Simulation summary

## surface reaction CHCCC_ads → CCCC_ads + H_ads on single-crystal Ru(10-15)
RPBE//rev-vdW-DF2 results
activation energy from the adsorbed reactant: 0.79 eV

## reaction MoH2(cyclo[C(CHCH3)CHCHCHCH])(EtCp)* → MoH2(EtCp)* + cyclo[C(CHCH3)CHCHCHCH]* on Mo(110)
r²SCAN+rVV10//rev-vdW-DF2 results
remark: the same calculation in rev-vdW-DF2 missed its lab check
activation energy from the adsorbed reactant: 0.25 eV